Computed values

r2SCAN on HSE06 geometries run on wurtzite ZnO (P63mc), Re on Zn's site, charge +3, spin 1, about C3v symmetry, nucleus: O with 4 Zn at 1.90 to 2.00 Å, 4.36 Å from the atom with the most spin, mean of 6 alike (remark: in a test radical the isotropic part was over 25% off the all-electron value) finished: isotropic hyperfine parameter a for ¹⁷O = -1.48 MHz, ¹⁷O anisotropic hfi parameter (A∥ − a)/2 = -0.40 MHz
r²SCAN run on β-Ga2O3 (C2/m), Na on Ga's site, on the Ga site with 6 O neighbours at a mean 2.00 Å, net spin 1 μB at charge +1 and 0 μB at charge 0 (remark: the spin is unsure; such energies were too low in their lab check) finished: vertical photoluminescence energy for electron capture at charge +1 = 2.20 eV
optB88-vdW//rev-vdW-DF2 run on F adlayer on the Al-terminated NiAl(100) surface, 1.0 nm² cell (remark: not checked against measurements) finished: mean formation energy per adsorbate at 1.0 per nm², against F2(g) = -4.95 eV, mean formation energy per adsorbate at 4.0 per nm², against F2(g) = -4.89 eV, mean formation energy per adsorbate at 6.0 per nm², against F2(g) = -4.84 eV, mean formation energy per adsorbate at 8.0 per nm², against F2(g) = -4.83 eV, mean formation energy per adsorbate at 10.0 per nm², against F2(g) = -4.82 eV, mean formation energy per adsorbate at 12.1 per nm², against F2(g) = -4.78 eV
r2SCAN+rVV10 run on one H2 molecule on free-standing graphene with a divacancy rebuilt as three pentagons and three heptagons (remark: r2SCAN+rVV10 missed its lab check on the few such cases measured; one such state, which may not be the lowest) finished: reaction energy for dissociative chemisorption from the gas phase = -0.31 eV
LAK on r2SCAN geometries run on amorphous Ga-Zn oxide (Ga:Zn = 1:2), Zn atom (neighbours O at 1.90 and 1.93 Å; nearest metal Zn at 2.59 Å; 2.83 Å from the defect) at an O vacancy holding one H (charge 0; as H on metal; the missing O was bonded to 1 Ga and 3 Zn; nearest metals Ga at 2.0 Å, Zn at 2.0 Å, Zn at 2.5 Å, Zn at 2.5 Å and Zn at 2.8 Å) (remark: a learned potential made the glass; this form is never the stable one in HSE06) finished: s-like net spin within the atom's PAW radius = 0.080 electrons, p component of the local spin magnetization in the PAW sphere = 0.060 electrons, net spin of d character in the atom's projector augmented-wave sphere = 0.006 electrons
r2SCAN+rVV10 run on SnO2 (amorphous), reaction Sn-O + CH3OH → Sn-OCH3 + H-O of one molecule with one Sn-O bond, at one 2.09 Å bond picked for a low product, with the attacked Sn bonded to 6 O, and the leaving O to 3 Sn at angles of 106° and 124° to the bond (remark: this method missed its lab check on reaction energies; a learned potential made the glass; other bonds change too; the search is unsure in glasses with a metal) finished: ΔG of reaction at 25 °C, 1 bar per gas = 0.86 eV, ΔG of reaction at 400 °C, 1 bar per gas = 1.66 eV, ΔG of reaction at 900 °C, 1 bar per gas = 2.68 eV
GGA-PBEsol run on pristine α-Al2O3(0001), band of the Mo-O stretch of O bonded to two Al and Mo (mixed with the Al-O stretch of O bonded to two Al and Mo; one mode per cell) at the reacting site after the step MoCl5 → MoCl4* + Cl*, 1.4 nm² cell (remark: the product may have lower forms) finished: mean internuclear distance r of the bonds taking part in the stretch = 1.880 Å
GGA-PBEsol run on RP-phase Ba3Hf2O7, stress-free, space group I4/mmm, the ideal Ruddlesden-Popper cell's axes a ≤ b (remark: the same calculation in r2SCAN+rVV10 missed its lab check) finished: relative weight of the soft mode in the phonon part of the permittivity (E ∥ a) = 0.51, proportion of the ionic dielectric response along b arising from the soft phonon = 0.51
harmonic transition-state theory on r2SCAN+rVV10//rev-vdW-DF2 run on the reaction SiH3CH3* → CH3* + SiH3* on Si-terminated MnP-type RhSi(011) (axes b < a < c) precovered with 20.2 Rh per nm², 1.58 nm² cell (remark: the same calculation in rev-vdW-DF2 missed its lab check on clean surfaces' barriers; it may split as it lands; the path may rise further; only an estimate, as no saddle converged; further bonds break past the saddle) finished: log10 k_fwd (s⁻¹) at 200 °C = 12.2, log10 k_fwd (s⁻¹) at 300 °C = 12.3, log10 k_fwd (s⁻¹) at 400 °C = 12.3
HSE run on Al7BN8 (Cm, #8), Pt replacing B, an ordered alloy finished: d_NN(Pt–N) at q = +2 = 1.97 Å, off-centre displacement of the Pt atom at charge +2 = 0.32 Å, d_NN(Pt–N) at q = +1 = 2.04 Å, off-centre displacement of the Pt atom at charge +1 = 0.28 Å, d_NN(Pt–N) at q = 0 = 2.08 Å, off-centre displacement of the Pt atom at charge 0 = 0.36 Å
ωB97M-V//r2SCAN+rVV10 run on α-phase AlF3(11-20), reaction Al* + 3 F* + 2 SiI4(g) → Al vacancy + AlFI2(g) + 2 SiFI3(g) at a top Al atom (originally bonded to 5 F), 1.39 nm² cell (remark: r2SCAN+rVV10 missed its lab check on which materials etch) finished: overall reaction energy per atom removed = 3.56 eV
harmonic transition-state theory on rev-vdW-DF2 run on ALD surface step NH3* + I* → NH2* + HI* on Mo(110) with 6.2 nm⁻² of preadsorbed I, 1.12 nm² cell (remark: this method missed its lab check on clean surfaces' barriers; the barrier may be too high, as the path starts above the reactants' lowest state) finished: log10 of the forward rate constant in s⁻¹ at 200 °C, per site at unit coverages = -5.5, log10 of the forward rate constant in s⁻¹ at 300 °C, per site at unit coverages = -2.3, log10 of the forward rate constant in s⁻¹ at 400 °C, per site at unit coverages = 0.0, log10 of the backward rate constant in site⁻¹ s⁻¹ at 300 °C and unit coverages = 10.1
LAK on r2SCAN geometries run on a-In-Zn-O (cation ratio In:Zn = 5:1), O atom (bonded to 3 In and 1 Zn; 2.64 Å from the defect) at interstitial H (charge -1; as H on metal; nearest metals Zn at 1.7 Å, In at 2.0 Å, Zn at 2.5 Å, Zn at 3.2 Å and In at 3.3 Å) (remark: such values missed their lab check; a learned potential made the glass; usually not the lowest form at this charge) finished: ¹⁷O quadrupole coupling C_Q (eQV_zz/h) = -1.43 MHz
HSE run on monoclinic (P21/c) Hf0.75Zr0.25O2 with Mg on 3.12% of the cation sites and compensating vacancies on 1.56% of the O sites, stress-free, one quasi-random Hf23Zr8MgO63 cell (remark: not checked against measurements) finished: computed E_g (counting any defect levels) = 5.25 eV
HSE06 ΔSCF on r2SCAN geometries run on a-Ga-Zn-O (cation ratio Ga:Zn = 1:5), Ga atom (neighbours O at 1.83, 1.84, 1.85 and 1.90 Å; nearest metal Zn at 2.73 Å; 3.41 Å from the defect) at interstitial H (charge +1; as a hydroxyl; nearest metals Zn at 2.5 Å, Zn at 2.5 Å, Zn at 2.6 Å, Zn at 2.8 Å and Zn at 2.9 Å) (remark: not checked against measurements; a learned potential made the glass; includes a lasting rearrangement of the glass; without the cell's charged background, about 0.2 eV higher per unit of positive charge) finished: Ga 2p binding energy relative to the average for gallium in the defect-free film = 0.57 eV
harmonic transition-state theory on rev-vdW-DF2 run on the reaction AlH(Cp)* → Al(Cp)* + H* on Al/Ir-terminated IrAl(110) (remark: this method missed its lab check on barriers; an adsorbate's ring lies on the surface, and has nearly left its metal; DFT didn't follow the whole path) finished: log10 k_fwd (s⁻¹) at 200 °C = 6.4, log10 k_fwd (s⁻¹) at 300 °C = 7.6, log10 k_fwd (s⁻¹) at 400 °C = 8.4
rev-vdW-DF2 run on solid C10H24Cl2GeN6 (SMILES CN(C)C(=[N][Ge]([Cl])([Cl])[N]=C(N(C)C)N(C)C)N(C)C), molecular crystal, space group P21/c, 4 formula units per primitive cell (remark: this method missed its lab check on differences between like compounds; this functional's sublimation energies depend on the pseudopotentials) finished: enthalpy of sublimation at 298 K = 137.7 kJ/mol
HSE run on Ga vacancy near the interface of Si3N4 on polar Al0.25Ga0.75N, 3.9 Å into the Al0.25Ga0.75N from interface 2, the N face, (000-1), of Al0.25Ga0.75N against Si3N4, at a site bonded to 4 N (remark: one site in one model; a metastable level; the defect moves or rebonds away from this site; this method missed its lab check; includes rebonding) finished: optical (vertical) defect level for charge +3 → +2, referenced to the valence band edge of Al0.25Ga0.75N = 2.32 eV, Franck-Condon shift in the final state of the +3 → +2 charge transition = 1.12 eV, optical (vertical) defect level for charge +2 → +3, referenced to the valence band edge of Al0.25Ga0.75N = 0.41 eV, Franck-Condon shift in the final state of the +2 → +3 charge transition = 0.80 eV, configuration coordinate displacement ΔQ for the +3/+2 transition = 4.1 amu^½ Å
rev-vdW-DF2 run on reaction Ru(dmbd)* → Ru* + dmbd* on Al/Ru-terminated RuAl(110), dmbd: 2,3-dimethylbutadiene (remark: this method missed its lab check; a much lower path may exist; DFT didn't follow the whole path) finished: barrier height from the adsorbed reactant to the transition state = 1.15 eV
r2SCAN-D4//ωB97X-D3(BJ) run on dissociative electron ionisation of an isolated MoCl5(NiPr2) molecule into MoCl4(NiPr2)⁺, atomic chlorine and 2 outgoing electrons (remark: not checked against measurements) finished: thermochemical threshold at 0 K = 9.02 eV
GGA-PBEsol run on SiO2(101) (α-cristobalite, 4.9 single silanols/nm²), band of the torsion of OH bonded to Si (one mode per cell) at the reacting site after the step Mg-O-H* + HfCl4 → Mg-O-HfCl3* + HCl (earlier: MgCp2 binds at O-H and loses Cp as CpH, then H2O replaces the grafted group's Cp with OH, releasing CpH), 1.6 nm² cell (remark: not checked against measurements; the product may have lower forms; less sure, as it couples to atoms that were held) finished: infrared intensity I_⊥ (per cell, field perpendicular to the surface plane) = 0.3 km/mol
G0W0@ωB97X-D3(BJ)//ωB97X-D3(BJ) run on gaseous Zr(NHMe)(OMe)3, name: trimethoxo(methylamido)zirconium (remark: not checked against measurements) finished: ionisation energy of occupied level 13, counted from the highest, degenerate levels grouped = 15.3 eV, ionisation energy of occupied level 14, counted from the highest, degenerate levels grouped = 15.7 eV, ionisation energy of occupied level 15, counted from the highest, degenerate levels grouped = 21.0 eV, ionisation energy of occupied level 16, counted from the highest, degenerate levels grouped = 21.6 eV, ionisation energy of occupied level 17, counted from the highest, degenerate levels grouped = 26.1 eV, ionisation energy of occupied level 18, counted from the highest, degenerate levels grouped = 29.7 eV
r²SCAN run on amorphous multicomponent oxide with In, Ga and Zn cations in a mole ratio of 1:1:4, O atom (bonded to 2 Ga and 1 Zn; 3.00 Å from the defect) at interstitial H (charge -1; as a hydroxyl; nearest metals Zn at 2.3 Å, Zn at 2.5 Å, Zn at 2.5 Å, Zn at 2.6 Å and Zn at 2.9 Å) (remark: such values missed their lab check; a learned potential made the glass; metals trap two of the electrons, and in HSE06 such forms are almost never as stable as charge +1; includes a lasting rearrangement of the glass) finished: ¹⁷O quadrupole coupling C_Q (eQV_zz/h) = 4.88 MHz, quadrupole asymmetry parameter η = 0.62
HSE run on wurtzite AlN (P6_3mc, #186), B replacing Al neighboring Sc replacing Al, charge -1, spin 1/2, about C1 symmetry, nucleus: N with 1 B at 1.55 Å, 2 Al at 1.91 to 1.93 Å and 1 Sc at 2.11 Å, 2.11 Å from the atom with the most spin finished: integrated p spin density inside the atomic PAW sphere = 0.013 electrons